Task: estimate the HSE06 on r2SCAN geometries result for a Ga atom (bonded to 4 O; 3.75 Å from the defect) at an O vacancy (charge +2; the missing O was bonded to 2 In and 1 Ga; nearest metals In at 2.3 Å, Ga at 2.9 Å, In at 3.0 Å, Ga at 3.7 Å and Ga at 3.8 Å) in InGaZnO4 in the amorphous state (remark: such values missed their lab check; a learned potential made the glass).
Answer: quadrupole interaction constant C_Q of the ⁷¹Ga nucleus -15.6 MHz

Task: estimate the ωB97M-V//r2SCAN+rVV10 result for the reaction SiMe3(NMe2) → SiC4H12N* + CH3* (SiMe3(NMe2) = (dimethylamino)trimethylsilane) on clean a-Al2O3 surface (simulation cell cross-section 1.11 nm²) (remark: r2SCAN+rVV10 missed its lab check on barriers; one patch of a glass that a learned potential made).
Answer: reaction barrier from the adsorbed state 0.98 eV and transition-state energy relative to the separated reactants -1.01 eV

Q: What does scalar-relativistic PBE0 give for an isolated system of one neutral sodium atom and one neutral strontium atom (classical trajectories on the repulsive branch of the lowest potential curve found, at the stated c.m. energy) (remark: not checked against measurements)?
A: The diffusion cross section at 100 eV is 3.48 Å², the diffusion cross section at 300 eV is 1.90 Å², the diffusion cross section at 1000 eV is 0.935 Å² and the diffusion cross section at 3000 eV is 0.423 Å².

Q: What does r2SCAN-D4//PBE0-D3(BJ) give for the gas-phase reaction InMe2(OiPr) → InHMe2 + Me2CO (remark: not checked against measurements; the saddle lies below the separated products)?
A: The ΔH‡ (298 K), one step is 84.4 kJ/mol.

Q: What does harmonic transition-state theory on optB88-vdW//rev-vdW-DF2 give for the reaction Al(CH3CH(CH2)CH3)(CH3)* → Al(CH3)* + CH3CH(CH2)CH3* on Al-terminated Al3Ti(110) (remark: the same calculation in rev-vdW-DF2 missed its lab check on barriers; no saddle, as the path falls straight to the products)?
A: The log10(k_f/s⁻¹) at 200 °C is 12.3, the log10(k_f/s⁻¹) at 300 °C is 12.3, the log10(k_f/s⁻¹) at 400 °C is 12.4 and the log₁₀(k_−1/s⁻¹), reverse step, per site with θ = 1 for each reacting adsorbate, T = 300 °C is 11.6.

Q: What does HSE06-D3(BJ)//r2SCAN+rVV10 give for the reaction O-H* + Hf(NEtMe)4 → O-Hf(NEtMe)3* + HNEtMe (first ligand exchange) on hydroxylated m-HfO2(001) (7.6 bridging OH nm⁻²) (periodic surface cell, 1.06 nm²) (remark: r2SCAN+rVV10 missed its lab check on barriers; no saddle was found; the barrier from the intact adsorbed state is unknown)?
A: The energetic span of the reaction path, desorption included (largest rise from any state to a later one) is 0.61 eV.

Q: What does r2SCAN+rVV10 give for GaMe3/Co(0001) (bare surface) (undissociated, 1.19 molecules/nm²) (remark: at best metastable, as a reacted form is lower in r2SCAN+rVV10)?
A: The shortest Ga-Co bond length between adsorbate and surface is 2.57 Å, the shortest C-Co bond length between adsorbate and surface is 2.34 Å, the largest change in gallium-carbon bond length on adsorption is 0.112 Å and the largest change in carbon-hydrogen bond length on adsorption is 0.025 Å.

Task: estimate the RPBE//r2SCAN+rVV10 result for the reaction 1/2 Cl2(g) → Cl(surface) on clean Ag(100) surface after uptake of 18.1 Cl atoms/nm² (1.33 nm^2 surface supercell) (remark: r2SCAN+rVV10 missed its lab check; a rebuilt layer, which a real surface needn't reach).
Answer: integral reaction energy at this coverage, averaged from zero coverage -0.98 eV and average reaction energy from 12.0 per nm² to this coverage -0.98 eV

Q: What does ωB97X-D3(BJ) give for gaseous Ir(Me-amd)(CO)⁺ (doublet, cation of: carbonyl(N,N'-dimethylacetamidinato)iridium)?
A: The zero-point energy is 3.849 eV.

Task: estimate the r2SCAN+rVV10 result for a Zr atom (bonded to 3 N and 5 C, and to O of the surface) of intact adsorbed ZrCp(NMe2)3 on Ru(0001) surface with a 1/4 ML p(2×2) oxygen adlayer in hcp hollow sites (surface coverage 0.99 nm⁻²).
Answer: distance from Zr to its nearest bonded N neighbour 2.10 Å, longest Zr–N bond length 2.40 Å, distance from Zr to its nearest bonded C neighbour 2.54 Å, longest Zr–C bond length 2.58 Å, adsorbate–surface Zr–O bond length 2.20 Å and vertical distance above the highest heavy atom of the adsorbate-free surface 2.1 Å

Task: estimate the transition-state theory on r2SCAN+rVV10 result for (benzene)(1,3-cyclohexadiene)ruthenium adsorbed on a full inhibitor layer of acetic acid (bound by AcOH + OH* → C2H3O2* + H2O; 3.4 per nm²), less one molecule per cell, on amorphous SiO2 with 4.1 OH/nm² (1.45 nm² supercell, gas pressure 10 Pa) (remark: not checked against measurements; one patch of a glass that a learned potential made; the slab has a lower form; with estimated vibrations).
Answer: base-10 logarithm of the equilibrium fractional coverage of the intact adsorbate at 250 °C, without reactions -7.7

Task: estimate the TASK on r2SCAN geometries result for SiGe (F-43m) at a substitutional Al doping level of 7.3×10²⁰ cm⁻³ (Si-site dopant fraction x = 3.12%) (atomically ordered alloy, neutral dopants on a regular lattice, r2SCAN cell of the dopant-free crystal, SOC off) (remark: not checked against measurements).
Answer: ratio of doped to pristine band group velocity at the Fermi level, with supercell folding corrected for 0.98, spectral weight of the unfolded band at the Fermi surface 93 %, fraction of the band's weight on aluminum at the Fermi surface 2.3 % and wavefunction weight of the undoped band on the replaced atom at k_F 1.2 %

Task: estimate the LAK on r2SCAN geometries result for an O atom (bonded to 2 In and 2 Zn; 2.72 Å from the defect) at an O vacancy holding two H (charge +2; as one H on metal and a hydroxyl; the missing O was bonded to 2 In and 1 Zn; nearest metals Zn at 1.9 Å, In at 2.0 Å, In at 2.3 Å, In at 3.2 Å and In at 3.4 Å) in amorphous In-Zn mixed oxide with a molar In-to-Zn ratio of 1:1 (remark: such values missed their lab check; a learned potential made the glass; the sign means little, as η is near 1).
Answer: ¹⁷O quadrupole coupling C_Q (eQV_zz/h) -0.84 MHz

Task: estimate the one-shot HSE06 on r2SCAN+rVV10 orbitals and geometries result for a free-standing (001) film of 6 cation layers cut from tetragonal (P42/nmc) Hf0.5Zr0.5O2 (indexed on a 3.6 × 3.6 × 5.2 Å cell, Hf and Zr in alternate planes, with 2 H2O taken up on each face per 26 Å² cell) (remark: not checked against measurements; it may have no barrier to the lower form; sensitive to the arrangement of H; only metastable).
Answer: IP − IP_bare (each from the bulk valence band edge and averaged over both faces) -1.62 eV

Q: What does r²SCAN give for a Ga atom (bonded to 5 O; 2.92 Å from the defect) at interstitial H (charge -1; as H on metal; nearest metals Zn at 1.7 Å, Ga at 1.9 Å, Zn at 2.6 Å, Ga at 2.9 Å and In at 3.0 Å) in amorphous indium gallium zinc oxide with an atomic ratio of In:Ga:Zn = 1:2:1 (remark: such values missed their lab check; a learned potential made the glass; usually not the lowest form at this charge; includes a lasting rearrangement of the glass)?
A: The quadrupole interaction constant C_Q of the ⁷¹Ga nucleus is 15.3 MHz and the asymmetry η_Q of the quadrupole coupling tensor is 0.38.

Q: What does harmonic transition-state theory on RPBE//rev-vdW-DF2 give for the reaction RhCp(CO)2* → Rh(cyclo[CCHCHCHCH])(CO)2* + H* on Rh(111) precovered with 10.2 O per nm² (cell cross-section 1.57 nm^2) (remark: may be too fast, as any rise to the separated fragments isn't counted)?
A: The decadic logarithm of the reactive sticking coefficient at 300 °C in the absence of blocking by the layer is -24.4.

Q: What does rev-vdW-DF2//r2SCAN+rVV10 give for the reaction [C4H7O2]* + Hf(NMe2)4 → NMe2* + [C4H7O2]Hf(NMe2)3 (Hf(NMe2)4 = tetrakis(dimethylamido)hafnium) at a full inhibitor layer of butanoic acid (bound by nPrCOOH + NH2* → C4H7O2* + NH3; 4.3 per nm²), less one molecule per cell, on amorphous Si3N4, surface groups: 4.3 NH2/nm² + 4.3 NH/nm² (simulation cell cross-section 1.16 nm²) (remark: not checked against measurements; its edge-sharing tetrahedra may be unusually reactive; one patch of a glass that a learned potential made; the slab has a lower form)?
A: The energy of the adsorbed products relative to the separated reactants is -1.13 eV and the overall reaction energy, separated reactants to separated products is -0.38 eV.

Q: What does rev-vdW-DF2 give for the step in which adsorbed CH2CO and adsorbed O react to give adsorbed CHCO and adsorbed OH on Mo(110) (remark: not checked against measurements)?
A: The reaction energy with each species adsorbed separately is 0.54 eV.

Task: estimate the rev-vdW-DF2 result for SiCl2(CH3)2 adsorbed on W(110).
Answer: minimum adsorbate–surface Cl–W distance 2.74 Å, largest C-Si bond length inside the adsorbate 1.86 Å and Si–Cl bond length in the adsorbate 2.11 Å

Task: estimate the r2SCAN with HSE06 band edges result for Pb on Si's site in Si2ON2 (space group Cmc21) (remark: a further charge may be stable).
Answer: maximum stable charge state 1 e

Task: estimate the LAK result for Pt2Al (space group Pnma) (geometry optimized at the r²SCAN level, axis convention b < a < c).
Answer: average Fermi velocity 5.68 ×10⁵ m/s

Q: What does a collision-limit estimate on ωB97M(2)//PBE0-D3(BJ) give for the gas-phase reaction PCl2(NMe2) → PCl2 + NMe2 (remark: not checked against measurements)?
A: The log10 of the upper limit to the high-pressure-limit rate constant (s⁻¹) at 200 °C is -15.1, the log10 of the upper limit to the high-pressure-limit rate constant (s⁻¹) at 300 °C is -9.1 and the log10 of the upper limit to the high-pressure-limit rate constant (s⁻¹) at 400 °C is -4.9.

Task: estimate the HSE06 result for a carbon self-interstitial in beta-SiC (most stable geometry for each charge state) (remark: the spin is unsure; not checked against measurements).
Answer: thermodynamic transition level ε(+1/0) relative to the valence band maximum at a hydrostatic volumetric strain of -1.5% 1.763 eV, thermodynamic transition level ε(+1/0) relative to the valence band maximum at a hydrostatic volumetric strain of +1.5% 1.707 eV, ε(+1/0) − E_VBM at -2% (001) biaxial strain, lowest-energy orientation 1.621 eV, ε(+1/0) − E_VBM at +2% (001) biaxial strain, lowest-energy orientation 1.657 eV, ε(+1/0) − E_VBM for the lowest-energy orientation under [110] uniaxial stress at -1% strain 1.658 eV and ε(+1/0) − E_VBM for the lowest-energy orientation under [110] uniaxial stress at +1% strain 1.713 eV

Task: estimate the LAK result for La on Hf's site in a stack of amorphous HfO2 between Ti3AlC(001) electrodes (2.7 Å from the electrode's outer plane at interface 1, at a site bonded to 1 Al + 5 O, 7.2×10¹³ per cm²) (remark: one site in one model).
Answer: defect-to-electrode electron transfer (Bader charge analysis) -0.17 and atoms-in-molecules (AIM) net charge on the lanthanum atom 2.04 e